Computed values

- hydroxylated monoclinic HfO₂ (1̄11) facet with 2.3 terminal OH and 2.3 μ-OH groups per nm², surface Hf atom (bonded to 6 O and H; 1.7 Å below the adsorbate-free surface's top heavy atom) beside intact adsorbed Hf(NEt2)4, at a coverage of 0.57/nm²: r²SCAN ΔSCF on r²SCAN+rVV10 geometries (remark: its lab check passed, but had no case like this; at best metastable, as a reacted form is lower; less sure, as electrons probably drifted into a level that the hole pulls down; less sure for a transition metal in a compound) core-level Hf 4f7/2 binding-energy shift (relative to the substrate's own line) 0.03 eV, final-state (screening) part of the Hf 4f7/2 shift (relative to the substrate's own line) -0.11 eV